DFT results

Task: estimate the DFT (PBEsol) result for a vacancy on an N site in a stack of amorphous ZrO2 with TiN(001) electrodes on both sides (4.2 Å inside the electrode from interface 1, at a site bonded to 6 Ti, 8.6×10¹³ per cm²) (remark: one site in one model; the oxide holds a little charge at the Fermi level; only its sign was checked against measurements).
Answer: ΔΦ_B,n (> 0 when the effective work function increases) -0.02 eV

Task: estimate the hybrid DFT (HSE06) result for an O vacancy in a stack of orthorhombic Hf0.5Zr0.5O2 between W(001) electrodes (4.1 Å from the electrode's outer plane at interface 1, in the orthorhombic Hf0.5Zr0.5O2, at a site bonded to 1 Hf + 2 Zr, 7.5×10¹³ per cm²) (remark: one site in one model; only its sign was checked against measurements).
Answer: ΔΦ_B,n (> 0 when the effective work function increases) 0.00 eV

Q: What does DFT (r2SCAN) give for substitutional C_O in the a-SiO2-based stack between TiN(001) electrodes, O excess 1.7 nm⁻² (2.7 Å from the electrode's outer plane at interface 1, at a site bonded to 2 Si + 1 Ti, 8.6×10¹³ per cm²) (remark: one site in one model; the defect moves or rebonds away from this site; includes another atom's leaving its site; another form of the defect shifts it differently; only its sign was checked against measurements)?
A: The ΔΦ_B,n (> 0 when the effective work function increases) is 0.53 eV.

Task: estimate the hybrid DFT (HSE06) result for an O vacancy in a stack of orthorhombic Hf0.5Zr0.5O2 between TiN(111) electrodes (4.4 Å from the electrode's outer plane at interface 1, in the orthorhombic Hf0.5Zr0.5O2, at a site bonded to 2 Hf + 1 Zr, 6.3×10¹³ per cm²) (remark: one site in one model; another form of the defect shifts it differently; includes a false magnetism of the electrode; only its sign was checked against measurements).
Answer: ΔΦ_B,n (> 0 when the effective work function increases) 0.14 eV

Task: estimate the hybrid DFT (HSE06) result for Mg on Hf's site in a stack of monoclinic HfO2(010) between Mo(110) electrodes with 5.6 more O per nm² (3.2 Å from the electrode's outer plane at interface 1, in the monoclinic HfO2, at a site bonded to 7 O, 9.4×10¹³ per cm²) (remark: one site in one model; only its sign was checked against measurements).
Answer: ΔΦ_B,n (> 0 when the effective work function increases) 0.48 eV

Task: estimate the DFT (PBEsol) result for a Mo vacancy in a stack of amorphous Al2O3 between Mo(110) electrodes with 6.2 more O per nm² (in the electrode's outer plane at interface 1, at a site bonded to 6 Mo + 3 O, 8.9×10¹³ per cm²) (remark: one site in one model; only its sign was checked against measurements).
Answer: ΔΦ_B,n (> 0 when the effective work function increases) 0.21 eV

Q: What does hybrid DFT (HSE06) give for O on N's site in a stack of monoclinic HfO2(010) between TiN(001) electrodes (4.2 Å inside the electrode from interface 2, at a site bonded to 6 Ti, 9.4×10¹³ per cm²) (remark: one site in one model; only its sign was checked against measurements)?
A: The ΔΦ_B,n (> 0 when the effective work function increases) is 0.01 eV.

Q: What does DFT (r2SCAN) give for oxygen interstitial in an amorphous Ta2O5 capacitor stack with TiN(001) electrodes and 5.2 additional O atoms per nm² (2.3 Å inside the electrode from interface 1, 8.6×10¹³ per cm²) (remark: one site in one model; the defect moves or rebonds away from this site; includes a wider rearrangement of the stack; only its sign was checked against measurements)?
A: The ΔΦ_B,n (> 0 when the effective work function increases) is -0.07 eV.

Q: What does LAK give for Si_Hf in the Pt(111)/m-HfO2(010)/Pt(111) stack (3.2 Å from the electrode's outer plane at interface 1, in the monoclinic HfO2, at a site bonded to 7 O, 9.4×10¹³ per cm²) (remark: one site in one model; the defect moves or rebonds away from this site; run without spin; only its sign was checked against measurements)?
A: The ΔΦ_B,n (> 0 when the effective work function increases) is -0.13 eV.

Task: estimate the hybrid DFT (HSE06) result for an O vacancy in a stack of amorphous Al2O3 between Ru(0001) electrodes (2.1 Å from the electrode's outer plane at interface 1, at a site bonded to 2 Al + 1 Ru, 10.5×10¹³ per cm²) (remark: one site in one model; run without spin; only its sign was checked against measurements).
Answer: ΔΦ_B,n (> 0 when the effective work function increases) -0.51 eV

Q: What does hybrid DFT (HSE06) give for a vacancy on an N site in a stack of amorphous HfO2 with TaN(001) electrodes on both sides (in the electrode's outer plane at interface 1, at a site bonded to 1 Hf + 5 Ta, 8.0×10¹³ per cm²) (remark: one site in one model; only its sign was checked against measurements)?
A: The ΔΦ_B,n (> 0 when the effective work function increases) is -0.19 eV.

Q: What does hybrid DFT (HSE06) give for Al-substituted Hf site in an a-HfO2 stack with W(110) electrodes on both sides and 6.2 more O per square nanometre (3.1 Å from the electrode's outer plane at interface 1, in the amorphous HfO2, at a site bonded to 7 O, 8.8×10¹³ per cm²) (remark: one site in one model; includes a wider rearrangement of the stack; only its sign was checked against measurements)?
A: The ΔΦ_B,n (> 0 when the effective work function increases) is 0.16 eV.